Simulation summary

formula; space group; system; functional; remark; result
Mo; Im-3m; free-standing 0.63 nm thick (100) film, 4 atomic layers, with 10.1 F atoms/nm² adsorbed in an ordered layer on the top face, 300 K, current along [011]; PBEsol on rescaled r2SCAN geometries; "not checked against measurements; for the clean film: functionals differ widely on its moments"; ballistic conductance ratio G/G_clean (same crystallographic direction) 0.637
alpha-quartz SiO2; P3221; Be on Si's site, charge -1, spin 1/2, about C1 symmetry, nucleus: Si with 4 O at 1.61 to 1.62 Å, 4.25 Å from the atom with the most spin; PBEsol on HSE06 geometries; -; net spin within the atom's Voronoi cell 0.001 electrons
cubic gallium(III) phosphide; -; O_P–H_i pair, energetically preferred configuration in each charge state; HSE06; not checked against measurements; "lowest diagonal component of the elastic dipole tensor in its principal axes, for charge state +2 and a Fermi level at the valence band edge (positive if it swells the crystal) 0.7 eV; P2 (principal elastic dipole components ordered P1 ≤ P2 ≤ P3, positive = expansive), q = +2, EF = E_VBM 7.2 eV; highest elastic dipole principal value for the defect with charge +2, Fermi level at the top of the valence band (expansion positive) 8.3 eV"
N on O's site in amorphous In-Ga-Zn oxide (In:Ga:Zn = 3:1:1); -; at an O site originally bonded to In at 2.12 Å, In at 2.24 Å, In at 2.34 Å, In at 2.37 Å; r²SCAN; "a learned potential made the glass; not checked against measurements, and a related check on crystals missed; the RPA puts such levels lower in energy; one site in one model; includes a lasting rearrangement of the glass"; charge-state transition level (−/+) under the CBM 0.27 eV
gas-phase reaction Ta(nPr)F4 → TaF4 + nPr; -; -; PBE0-D3(BJ); -; "bond dissociation enthalpy (BDE) at 298 K 268.9 kJ mol⁻¹; ΔS_rxn at 298 K and 1 bar 185 J/(mol K)"
amorphous Ga-Zn-O with Ga:Zn = 1:2; -; "Ga atom (bonded to 4 O; 3.42 Å from the defect) at an O vacancy holding two H (charge 0; as two H on metals; the missing O was bonded to 2 Ga and 1 Zn; nearest metals Ga at 1.8 Å, Zn at 2.0 Å, Zn at 2.5 Å, Zn at 2.6 Å and Zn at 3.5 Å)"; r²SCAN; "such values missed their lab check; a learned potential made the glass; includes a lasting rearrangement of the glass"; "⁷¹Ga quadrupole coupling C_Q (eQV_zz/h) 11.9 MHz; ηQ 0.59"
polar Pca2_1 Hf0.5Zr0.5O2(111) slab between the (0001) faces of two ruthenium electrodes shorted together; -; 6 cation planes thick, ordered alloy, hcp Ru strained to fit the film, abrupt single-domain model, polarization counted from cubic fluorite, with W in place of all the outermost cations and 1 O added for each outermost cation at its top interface, polarized away from the top interface; LDA on r2SCAN+rVV10 geometries; "the same calculation in HSE06 missed its lab check; the film became distorted at an interface"; "conduction-band offset from the electrode Fermi level (P away from the interface) 1.47 eV; conduction-band offset from the electrode Fermi level (P toward the interface) 1.66 eV; hole Schottky barrier height with polarization pointing away from the interface 2.44 eV; hole Schottky barrier height with polarization pointing toward the interface 2.25 eV"
gas-phase reaction HfPh(OMe)3 → Hf(OMe)3 + Ph; -; -; CCSD(T)//PBE0-D3(BJ); not checked against measurements; bond dissociation enthalpy (BDE) at 298 K 364.3 kJ mol⁻¹